Computed values

| Compound | Symmetry | Case | Functional | Remark | Result |
|---|---|---|---|---|---|
| F3 Li1 Na2(10-10) surface | #164 | 8.2 Å film | HSE06@PBE | - | ionization potential 8.66 eV |
| Co1 Cu1(001) surface | #10 | 14.2 Å film | DFT-PBEsol | - | specific surface energy 1.97 J m-2 |
| Ag | #166 | - | DFT-PBE | - | electronic density of states near the Fermi level (within about 0.2 eV) 0.272 states/eV per atom; average vF 13.24 10⁵ m/s |
| MgCdGa2Al2O8 | Imm2 | - | DFT-HSE06 | - | calculated largest Eg near the Fermi energy 4.560 eV; calculated E_gap (HOMO-LUMO) 4.560 eV |
| CdBiS2Cl | Pnma | (001) surface, 18.8 Å film | DFT (LDA) | doubtful: it includes the strain energy of another functional's geometry | specific surface energy 0.56 J m-2 |
| Cl1 Cr1 O1 | - | two-dimensional (2D) nanosheet | vdW-DF-C09 | - | max. atomic spin moment ms 2.756 Bohr magnetons |
| half-Heusler YPtBi | - | substitutional Ag impurity at the Bi site (Ag_Bi), 1 in 8 | DFT-r2SCAN | doubtful | ΔE_sub 1.93 eV |
| Nb1 S8 W3 | #25 | neutral missing S atom (v_S) (site 2 of 4), 24-atom cell | PBE+D3(BJ) | - | average outward displacement of the defect's nearest neighbors -0.061 Å; largest displacement of a host atom 0.087 Å |